Formula; Symmetry; Case; Functional; Remark; Result
SiO2 (silica); -; recoil event initiated on the silicon sublattice, α-quartz form, 0 K, 180-atom system, one knock-on event transferring 32.6 eV in the [-0.41 0.18 0.24 -1] direction to an atom with 4 bonded O neighbours, aimed 51° away from one, initial line of flight missing the O site 1.1 Å ahead by 1.2 Å; r2SCAN molecular dynamics; -; distance of the primary knock-on atom (PKA) from its initial position at 413.59 fs 2.88 Å
SiC; P63mc; recoiling C atom, 4H polytype, on one of the polytype's inequivalent sites, bonded to 4 Si, 192-atom cell at 0 K, kicked along [0.45 0.55 -1 0.12], 26° from pointing at a bonded neighbour, on a line that passes 0.8 Å from the C atom 3.0 Å ahead, one trajectory after a recoil of 51.4 eV; r2SCAN molecular dynamics; -; "distance of the primary knock-on atom (PKA) from its initial position at 23.72 fs 2.81 Å; distance of the primary knock-on atom (PKA) from its initial position at 36.68 fs 2.90 Å; distance of the primary knock-on atom (PKA) from its initial position at 54.31 fs 2.95 Å; distance of the primary knock-on atom (PKA) from its initial position at 81.62 fs 3.34 Å; distance of the primary knock-on atom (PKA) from its initial position at 122.4 fs 3.11 Å; distance of the primary knock-on atom (PKA) from its initial position at 181.43 fs 2.84 Å"
BN; -; recoiling N atom, hexagonal BN structure, bonded to 3 B, 192-atom cell at 0 K, at r2SCAN+rVV10's lattice, kicked along [0.16 -1 0.84 0.47], 60° from pointing at a bonded neighbour, on a line that passes 1.0 Å from the N atom 4.2 Å ahead, one trajectory after a recoil of 24.8 eV; r2SCAN molecular dynamics; -; "distance of the primary knock-on atom (PKA) from its initial position at 2.43 fs 0.44 Å; distance of the primary knock-on atom (PKA) from its initial position at 3.66 fs 0.65 Å; distance of the primary knock-on atom (PKA) from its initial position at 5.6 fs 0.96 Å; distance of the primary knock-on atom (PKA) from its initial position at 7.7 fs 1.26 Å; distance of the primary knock-on atom (PKA) from its initial position at 11.66 fs 1.74 Å; distance of the primary knock-on atom (PKA) from its initial position at 17.53 fs 2.31 Å"
WS2 (tungsten disulfide); -; recoil event initiated on the sulfur sublattice, 2H, PKA with 3 W neighbours, 150 atoms, T = 0 K, r2SCAN+rVV10 lattice, direction [-1 0.04 0.96 0.42], 4° from the closest bond vector, passing 0.2 Å from the W atom 2.4 Å ahead, one run with E_PKA = 17.2 eV; r2SCAN molecular dynamics; -; "distance of the primary knock-on atom (PKA) from its initial position at 39.36 fs 0.92 Å; distance of the primary knock-on atom (PKA) from its initial position at 58.39 fs 1.89 Å; distance of the primary knock-on atom (PKA) from its initial position at 87.58 fs 2.74 Å; distance of the primary knock-on atom (PKA) from its initial position at 135.36 fs 3.27 Å; distance of the primary knock-on atom (PKA) from its initial position at 196.19 fs 4.58 Å; distance of the primary knock-on atom (PKA) from its initial position at 297.05 fs 4.85 Å"
InP (indium phosphide); F-43m; recoil event initiated on the phosphorus sublattice, single 15.7 eV recoil along [0.17 -1 0.01] in a 144-atom cell at 0 K, 4-fold In coordination, launched 48° from the vector to a bonded neighbour, initial line of flight passing 1.7 Å from the In atom 4.6 Å ahead; r2SCAN molecular dynamics; -; "distance of the primary knock-on atom (PKA) from its initial position at 435.08 fs 5.09 Å; distance of the primary knock-on atom (PKA) from its initial position at 653.93 fs 5.19 Å; distance of the primary knock-on atom (PKA) from its initial position at 977.42 fs 3.60 Å"
InGaZnO4 (IGZO); -; recoil event initiated on the oxygen sublattice, layered, Ga/Zn-ordered structure, axes b < a < c, bonded to 3 In and 1 Zn, 182-atom cell at 0 K, kicked along [-0.74 1 -0.52], 51° from pointing at a bonded neighbour, on a line that passes 0.7 Å from the Ga atom 3.8 Å ahead, one trajectory after a recoil of 17.2 eV; r2SCAN molecular dynamics; may be off, as a trajectory didn't conserve energy well; "distance of the primary knock-on atom (PKA) from its initial position at 312.18 fs 2.30 Å; distance of the primary knock-on atom (PKA) from its initial position at 469.68 fs 2.45 Å"